Computed values

When an Ir-for-Si substitution (IrSi) in 4H-SiC (4H polytype, hexagonal (h) Si site, charge +1, no free-carrier scattering, 1e20 defects/cm³) is calculated with r2SCAN + T-matrix and Boltzmann transport (remark: this method missed its lab check on dopants that give free carriers; the defect's scattering is probably a little low), the in-plane (⊥ c) lattice thermal conductivity at 300 K is 145 W m⁻¹ K⁻¹ and the κ$_{L}$ ∥ c at 300 K is 127 W m⁻¹ K⁻¹.

We ran r2SCAN+rVV10 on the reaction Ru(tmm)(CO)3 → C7H5O3Ru* + H* (by C-H scission; Ru(tmm)(CO)3 = tricarbonyl(trimethylenemethane)ruthenium) at a full inhibitor layer of trimethoxy(propyl)silane (bound by Si(nPr)(OMe)3 → SiC5H13O2* + CH2O* + ½ H2; 2.0 per nm²) on clean (110) surface of tungsten (1.48 nm² cell) (remark: not checked against measurements; the inhibitors move aside, over an unknown barrier) and found that its ΔE$_{rxn}$ (separated reactants → adsorbed products) is 0.18 eV.

When a Zn atom (neighbours O at 1.87, 1.91, 1.94 and 2.09 Å; nearest metal Zn at 3.07 Å; 3.91 Å from the defect) at interstitial H (charge 0; as H on metal; nearest metals Zn at 1.7 Å, Ga at 2.4 Å, In at 2.7 Å, Zn at 2.8 Å and Ga at 2.9 Å) in amorphous InGaZnO$_{4}$ is calculated with DFT (r2SCAN) (remark: a learned potential made the glass; the structure isn't a minimum in HSE06; this form is never the stable one in HSE06), the s-projected atomic spin population (PAW sphere) is -0.001 electrons, the α minus β p-electron population in the atom's PAW sphere is 0.003 electrons and the n$_{d}$↑ − n$_{d}$↓ in the atom's PAW sphere is 0.009 electrons.

We ran rev-vdW-DF2 on Si(CH$_{3}$)$_{3}$(N(C(CH$_{3}$)(NCH$_{3}$))(CH$_{3}$)) on Cu(111) and found that its shortest N–Cu bond length between adsorbate and surface is 2.13 Å, its max. C-N bond length (adsorbate) is 1.47 Å, its carbon–carbon bond length in the adsorbate is 1.51 Å, its r(N–Si) within the adsorbate is 1.81 Å and its max. Si-C bond length (adsorbate) is 1.88 Å.

We ran r2SCAN-D4//ωB97X-D3(BJ) on the gas-phase dissociative electron attachment e⁻ + 4-CF3C6H4NH2 → C7H4F3⁻ (SMILES FC(F)(F)c1cc[c]cc1) + NH2 (parent molecule: 4-(trifluoromethyl)aniline) (remark: not checked against measurements) and found that its E$_{th}$ (thermochemical, 0 K) is 2.92 eV.

When the reaction O-H* + HfCl4 → O-HfCl3* + HCl at a full inhibitor layer of acetylacetone (enol) (bound by Hacac + OH* → C5H7O2* + H2O; 2.0 per nm²), less one molecule per cell, on OH-terminated amorphous TiO$_{2}$ (4.1 OH nm⁻²) (1.46 nm² cell, gas at 10 Pa) is calculated with transition-state theory on HSE06-D3(BJ)//r2SCAN+rVV10 (remark: not checked against measurements; one patch of a glass that a learned potential made; with estimated vibrations), the Arrhenius activation energy at 250 °C, relative to the adsorbed state is 0.84 eV, the log10 of the first-order rate constant for reaction of the adsorbed species, in s⁻¹, at 250 °C is 5.0, the log10(k$_{rev}$/s⁻¹) at 250 °C is 6.9, the activation energy from the local Arrhenius slope for gaseous product desorption at 250 °C is 0.39 eV, the log10 of the desorption rate constant of the gaseous product in s⁻¹ at 250 °C is 12.0 and the log10 of the probability of reaction per gas-surface collision at 250 °C is 0.0.

We ran optB86b-vdW on r2SCAN geometries on an Al-for-Mo substitution (AlMo) in MoC [P$\bar{6}$m2, No. 187] (remark: not checked against measurements) and found that its defect formation energy of dissolved Al, chemical potentials fixed by bulk Al and bulk Mo is 2.81 eV.

We ran transition-state theory on r2SCAN+rVV10 with RPBE's prefactor on a single adatom of Cu at a step of type A (square microfacet) on Ni(111) (remark: this method missed its lab check on barriers) and found that its hopping rate per path along the step edge, at its foot, at 25 °C is 2e+06 s⁻¹, its hopping rate per path along the step edge, at its foot, at 100 °C is 3.6e+07 s⁻¹, its hopping rate per path along the step edge, at its foot, at 250 °C is 9.8e+08 s⁻¹ and its hopping rate per path along the step edge, at its foot, at 400 °C is 6.1e+09 s⁻¹.

We ran HSE06 on r2SCAN+rVV10 geometries on TiO$_{2}$ in the rutile structure with Y on 2 of the Ti sites and 1 O site left vacant in 12 formula units (lowest arrangement found, stress-free, space group P1) (remark: not checked against measurements; the rutile cell can't hold a distortion that may lower it) and found that its computed E$_{g}$ is 3.68 eV.

We ran r2SCAN+rVV10 on the reaction Ga(C2H5)3(g) → Ga(C2H5)2* + C2H5* (dissociative adsorption; the two halves go to facing atoms of two dimer rows) at whichever two nearby dimer atoms give the lowest path (bare Si and bare Si) on clean Si(001)-2×1 (2.36 nm² cell) and found that its ZPE correction to the adsorption energy of the unreacted adsorbed state is 0.01 eV.

We ran rev-vdW-DF2 on acac loss from adsorbed SiClOC(CH$_{3}$)(CHC(CH$_{3}$)(O)), giving acac* + SiCl*, on Co/Si-terminated CoSi$_{2}$(110) (acac: acetylacetonate) (remark: not checked against measurements) and found that its reaction energy for separately adsorbed reactants and products is -0.19 eV.

We ran unimolecular rate theory on PBE0-D3(BJ) on gaseous Nb(CH3)3Cl2 (10 Pa in 100 Pa of N2) (remark: the same calculation in ωB97M-V missed its lab check on main-group rates; faster routes may be missing) and found that its log10 of the upper-bound overall first-order rate of one-step unimolecular decomposition in s⁻¹ at 100 °C is -6.6, its log10 of the upper-bound overall first-order rate of one-step unimolecular decomposition in s⁻¹ at 200 °C is -1.5, its log10 of the upper-bound overall first-order rate of one-step unimolecular decomposition in s⁻¹ at 300 °C is 2.0, its log10 of the upper-bound overall first-order rate of one-step unimolecular decomposition in s⁻¹ at 400 °C is 4.1 and its temperature where the upper bound to the summed rate of one-step unimolecular decomposition pathways equals 0.01 s⁻¹ is 190 °C.

We ran transition-state theory on HSE06-D3(BJ)//r2SCAN+rVV10 on HfCl4 adsorbed on a full inhibitor layer of acetic acid (bound by AcOH + OH* → C2H3O2* + H2O; 3.4 per nm²) on OH-terminated amorphous SiO$_{2}$ (4.1 OH nm⁻²) (1.45 nm² cell) (remark: not checked against measurements; one patch of a glass that a learned potential made; the slab has a lower form; with estimated vibrations) and found that its activation energy for molecular desorption from the Arrhenius equation at 250 °C is 1.37 eV, its 150 °C rate constant for desorption as the intact molecule, as log10(k/s⁻¹) is 1.5, its 250 °C rate constant for desorption as the intact molecule, as log10(k/s⁻¹) is 4.6 and its 350 °C rate constant for desorption as the intact molecule, as log10(k/s⁻¹) is 6.7.

We ran CCSD(T)//ωB97X-D3(BJ) on the gas-phase reaction HF + SiCl(OSiH3)3 → HCl + SiF(OSiH3)3 (second reactant: a molecular model of a chloride; surface modeled: silica) (remark: not checked against measurements) and found that its ΔH of reaction at 298 K is -54.6 kJ mol⁻¹.

When the added Ru atom (originally bonded to 3 Ru) carrying 2 acac on Ru(0001) (one adatom) (1.57 nm² cell) is calculated with r2SCAN+rVV10, the net Bader charge on the Ru atom is 0.99 e, the total ligand charge from Bader analysis is -2.07 e, the Δz of the Ru atom (positive outward) is 0.34 Å, the shortest bond length between the Ru atom and the surface is 2.55 Å and the number of bonds still linking the Ru atom to the surface is 3.

We ran r2SCAN-D4//ωB97X-D3(BJ) on the gas-phase dissociation SbH2(NHMe) → SbH2 + NHMe (remark: not checked against measurements) and found that its D_0 is 2.08 eV.